Simulation summary

At the OFR2 level, cubic TaCo2 intermetallic [Fd-3m] shows a magnetic moment of 0.22 μB per atom.

At the HSE06 level, a (010)-oriented slab of Sr2FeTaO6 (strontium iron tantalum oxide) (about 11 Å thick) (remark: not the ground state) shows a magnetic moment of 0.50 μB per atom.

According to HSE06+D3(BJ), monoclinic RuInI6 (ruthenium indium iodide) [C2] has a magnetic moment of 0.12 μB per atom.

According to HSE06, Mg2MnNi3 [P63/mmc] has a magnetic moment of 0.76 μB per atom.

According to r2SCAN, orthorhombic PrAsTe [Pnma] has a magnetic moment of 0.67 μB per atom.

At the r2SCAN level, the (10-10) face of hexagonal Fe6SiGe2 [P-62m] (11.2 Å film) shows a magnetic moment of 1.58 μB per atom.

At the MS-PBEl level, tetragonal TiMnCo2 intermetallic [P4/mmm] (remark: doubtful) shows a magnetic moment of 1.26 μB per atom.

At the PBEsol level, the (010) face of monoclinic FeAuSb4 (iron gold antimonide) [P2_1/c] (12.8 Å film) shows a magnetic moment of 0.09 μB per atom.

At the HSE06 level, a (100)-oriented slab of Ru3CoAl4 intermetallic (about 8 Å thick ({110} on the underlying cubic axes), with Cu for the outermost Al) (remark: doubtful) shows a magnetic moment of 0.45 μB per atom.

At the r2SCAN level, trigonal KV2Cl6 (potassium vanadium chloride) [P-31m] shows a magnetic moment of 0.56 μB per atom.

At the PBEsol level, the (110) face of tetragonal ordered Hf2.5Zr0.5Co2 [P4/mmm] (6.7 Å film) shows a magnetic moment of 0.02 μB per atom.

According to HSE03, the (10-10) face of hexagonal CaNi2 intermetallic [P6_3/mmc] (4.3 Å film) has a magnetic moment of 0.44 μB per atom.